Simulation summary

AlInRh2(001) slab (P4/mmm, #123)
functional: DFT-r2SCAN
work function Φ: 3.90 eV

TiSi15C16 (I-43m), (110) surface
functional: RPBE
adsorption energy of atomic carbon at the GGA-RPBE level: 2.25 eV

Ga3Ni4Ge4 (R-3m, #166)
functional: DFT (LDA)
shear elastic modulus: 54 GPa
Young's modulus (Y): 144 GPa

GaCo3Y2O8 (P-1, #2)
functional: r2SCAN, for its lowest face
surface energy γ: 0.90 J m⁻²
work function Φ: 5.09 eV

nickel aluminate (NiAl2O4) (P4_122, #91)
functional: r2SCAN+U
B0: 228 GPa

YCeN2 (R-3m, #166), dilute O impurity
functional: DFT-r2SCAN
enthalpy of solution of O substituting for N: -6.41 eV
heat of solution of oxygen on the nitrogen sublattice at the solubility limit: 0.09 eV
ΔV per O-for-N substitution: -0.4 Å3

Ba5Ag6C32 (P2/m)
functional: r2SCAN+rVV10
magnetic moment: 0.00 Bohr magnetons per atom

Ga2Hg3S6 (P2_1, #4)
functional: r2SCAN for the defects, against the other code's G0W0 band edges
p-type limit of EF − EV(G0W0): 1.43 eV
E_CBM(G0W0) − EF at the n-type doping limit: -0.08 eV

Zr4Sc3Ge6Te (Pmmn, #59)
functional: r2SCAN+rVV10
cell volume per atom: 19.6 Å^3/atom

AlCrO3 (P63/mmc)
functional: DFT-HSE06
cell volume per atom: 9.4 Å^3/atom

nickel tellurite (NiTeO3) (Pnma, #62), start: r²SCAN
functional: spin-polarised G0W0@r2SCAN
energy of the lowest unoccupied d state above the CBM (G0W0 from r2SCAN): 0.00 eV

V3Ti2Sr6O16 (I4/mmm, #139)
functional: SCAN
remark: the magnetic order is undecided
largest atomic magnetic moment: 0.84 μB
μ_0M_s: 0.11 T
modulus of the electron spin polarization P(EF): 99 %
energy of the lowest non-ferromagnetic order relative to the ferromagnetic state: 0.0 meV per magnetic atom

La3Ge2Si (Pnma), (010) surface
functional: RPBE
adsorption energy of atomic nitrogen at the GGA-RPBE level: -1.16 eV

zinc metavanadate (ZnV2O6) (Pbcn, #60), (010) face
functional: the study of adsorption in HSE06 (starting from r2SCAN's structures)
OH adsorption energy (HSE06): 2.22 eV

Mg2Zn (P63/mmc), (10-11) surface
functional: DFT-r2SCAN
work function Φ: 3.67 eV

BiRuO5 (P1), (001) surface
functional: r2SCAN+rVV10
electron affinity (semilocal DFT): 6.67 eV
depth of the valence band maximum below the vacuum level in semilocal DFT: 6.95 eV